Computed values

Q: What does optB86b-vdW give for Cd2MnI5Cl [Cm] (remark: doubtful: it includes the strain energy of another functional's geometry)?
A: The excess enthalpy over a mechanical mixture of P-31m Cd2MnI6 and P-31m Cd2MnCl6 is 10.27 meV atom⁻¹.